First-principles data

DD-PBE0 on HSE06 geometries gives a Ni substitutional on Zr in monoclinic zirconium dioxide (charge +1, spin 1/2, about C1 symmetry, nucleus: Zr with 7 O at 2.03 to 2.47 Å, 2.47 Å from the atom with the most spin) (remark: a lower, rearranged state exists) a local spin population from Voronoi analysis of -0.008 electrons.
PBEsol on HSE06 geometries predicts that a Na interstitial defect next to a B substitutional on Si in α-quartz silica (charge -1, spin 1/2, about C1 symmetry, nucleus: O with 2 Si at 1.60 to 1.75 Å and 1 Na at 2.23 Å, 1.75 Å from the atom with the most spin) (remark: this charge is never the stable one) has a ¹⁷O Fermi contact term of -159 MHz, a ¹⁷O dipolar hyperfine coupling T (A∥ = a$_{iso}$ + 2T) of -13.7 MHz, an electric quadrupole interaction constant eQV_zz/h of O-17 of -4.53 MHz and a local spin population from Voronoi analysis of 0.122 electrons.
r²SCAN+rVV10 gives a free-standing (101) film of 5 cation layers cut from tetragonal (P42/nmc) Hf0.5Zr0.5O2 (indexed on a 3.6 × 3.6 × 5.2 Å cell, Hf and Zr in alternate planes, with 4 × (O replaced by NH) on each face per 45 Å² cell) (remark: not checked against measurements; sensitive to the arrangement of H) an average bond length d$_{avg}$ of N coordinated to 4 metal atoms at the surface with higher E$_{vac}$ of 2.12 Å, a Bader charge averaged over N atoms bound to 4 cations on the face of higher vacuum level of -1.67 e, an avg. bond length of NH$_{2}$ bound to 2 cations (higher-E$_{vac}$ face) of 2.34 Å, an atoms-in-molecules (AIM) charge averaged over NH$_{2}$ species bonded to 2 cations on the face with the higher-lying vacuum level of -0.66 e, an average bond length d$_{avg}$ of O coordinated to 3 metal atoms at the surface with higher E$_{vac}$ of 2.15 Å and a Bader charge averaged over O atoms bound to 3 cations on the face of higher vacuum level of -1.34 e.
optB88-vdW//rev-vdW-DF2 gives the reaction Ru(PF3)5* → Ru(PF3)4* + PF3* on Ru(0001) precovered with 1.9 PF3 per nm² (1.59 nm² cell) (remark: the same calculation in rev-vdW-DF2 missed its lab check on clean surfaces' barriers; the saddle is mainly another motion than the bond's breaking; further bonds break past the saddle) an E$_{TS}$ − E$_{IS}$, with the adsorbed reactant as initial state of 0.32 eV.